Computed values

Q: What does DFT (r2SCAN) give for YFeGe (I4/mmm) (remark: doubtful: it relaxed to a cell whose proportions differ from the given one's by over 8%)?
A: The density of states within about 0.4 eV of the Fermi energy is 0.608 states/eV per atom, the electron spin polarization in an energy window around EF is -38.53 % and the highest spin magnetic moment among all atomic sites is 2.826 Bohr magnetons.

Q: What does hybrid DFT (HSE06) give for Ni4Ru8Ti3V (I4/mmm)?
A: The ΔHf is -0.3 eV/atom.

Q: What does r2SCAN+SOC give for a neutral Zr-on-Al antisite defect (site 1 of 8) in Al12NbZr3 (P4mm) (64-atom host supercell)?
A: The density of states within about 0.4 eV of the Fermi energy is 0.304 states/eV per atom.

Q: What does DFT (r2SCAN) give for the (0001) surface of MnPt3 (P63/mmc) (9.0 Å film)?
A: The specific surface energy is 1.6 J m⁻².

Q: What does hybrid DFT (HSE06) give for Al substituting for Ga in Ta4GaTe4Se4 (F-43m) (1 in 4)?
A: The energy of substitution is -0.3 eV.

Q: What does DFT (r2SCAN) give for the (001) facet of LaP5Y4 (Immm) (10.0 Å thin film)?
A: The avg. NN distance rNN is 2.784 Å, the film thickness measured between the outermost atomic centers is 8.217 Å and the shortest interatomic distance is 2.699 Å.

Task: estimate the DFT (PBEsol) result for AlAsGaN (Pmn21).
Answer: density of states within about 0.2 eV of the Fermi energy 0.078 states/eV per atom, shear modulus (VRH average) 59.39 GPa, isotropic Young's modulus in the Voigt–Reuss–Hill (VRH) scheme 150.7 GPa, Hill-averaged Poisson ratio 0.269, Vickers hardness HV from an empirical formula 8.968 GPa and polycrystalline longitudinal sound velocity 6.141 km s⁻¹

Q: What does rev-vdW-DF2 give for a two-dimensional (2D) nanosheet of Hf2S8SnZr (Pm) (1 monolayer)?
A: The ΔHf is -1.3 eV/atom.